Computed values

FePt3 [I4/mmm] | r2SCAN | G-modulus 80.7 GPa | elastic modulus 218 GPa | Poisson's ratio 0.35 | ρ 18.1 g/cm^3 | bulk modulus 243 GPa | universal anisotropy factor AU 0.76 [experiment: FePt3 (isoferroplatinum, Pm-3m): density = 18.41 g/cm³ (calculated from X-ray cell)]